Calculated properties

- Al3NiPt2Hf3 [P31m], Pt_Hf^0, 27-atom simulation cell, with respect to the elemental phases: PBEsol formation energy 1.04 eV
- Mo2WTi3B4 [Amm2], Mo_Ti^0 (12-fold site), 30-atom simulation cell, with respect to the elemental phases: r2SCAN+SOC formation energy 0.58 eV
- Nb3Ni5Sb5 [C2], neutral Ni-on-Sb antisite (site 2 of 3), 26-atom cell, from the pure elements: rev-vdW-DF2 (remark: doubtful: it includes the strain energy of another functional's geometry) formation energy 3.31 eV
- RbLiCdS2 [C2/m], neutral S vacancy (5-fold site), 30-atom cell, from the pure elements: PET-OMAD-S (machine-learned potential) formation energy 2.88 eV
- ordered Ga0.625Al0.375P0.25As0.75 [Pm], P_Al^0 (site 3 of 3), 32-atom simulation cell, with respect to the elemental phases: PET-OMat-S (machine-learned potential) formation energy 2.50 eV
- NbZr2HfN4 [I-4m2], Hf_Nb^0, 32-atom simulation cell, with respect to the elemental phases: PET-MAD-S 1.6 (machine-learned potential) formation energy -1.77 eV
- ordered Mg0.5Cd0.5Se0.75Te0.25 [Cm], Cd_i^0, 32-atom simulation cell, with respect to the elemental phases: r2SCAN+D3(BJ) (remark: doubtful: it includes the strain energy of another functional's geometry) formation energy 2.32 eV
- Ni3Au3InSn5 [P3m1], neutral Ni vacancy (site 2 of 3), 36-atom cell, from the pure elements: MACE-MPA-0 (machine-learned potential) formation energy 0.69 eV
- CuIrCa4 [C2/c], Ca_Cu^0, 24-atom simulation cell, with respect to the elemental phases: mBEEF (remark: doubtful: it includes the strain energy of another functional's geometry) formation energy 2.24 eV
- Co8CrHf3 [R3m], Cr_Co^0 (site 4 of 4), 36-atom simulation cell, with respect to the elemental phases: PBEsol (remark: doubtful) formation energy 0.46 eV
- Rh2TaMg [I4/mmm], V_Ta^0, 32-atom simulation cell, with respect to the elemental phases: BEEF-vdW (remark: doubtful: it includes the strain energy of another functional's geometry) formation energy 1.77 eV
- ordered InP0.5As0.375Sb0.125 [P3m1], In_As^0 (site 1 of 3), 48-atom simulation cell, with respect to the elemental phases: r2SCAN (remark: doubtful) formation energy 2.30 eV
- AuPd3Ca [Imma], V_Pd^0 (next to 2 Au, 1 Ca and 6 Pd), 30-atom simulation cell, with respect to the elemental phases: HSE06 (remark: doubtful: it includes the strain energy of another functional's geometry) formation energy 0.94 eV
- In2Tl3I5 [C2/m], In_Tl^0 (site 2 of 2), 30-atom simulation cell, with respect to the elemental phases: PET-OMAD-S (machine-learned potential) formation energy 0.39 eV
- YScAs2O8 [I-4m2], neutral O vacancy (site 2 of 2), 48-atom cell, from the pure elements: r2SCAN+D3(BJ) formation energy 2.75 eV
- Ga2NiSc6 [P-62m], Sc_i^0, 27-atom simulation cell, with respect to the elemental phases: r2SCAN+rVV10 (remark: doubtful: a missing or small moment may come from starting with too little spin, or none) formation energy 1.82 eV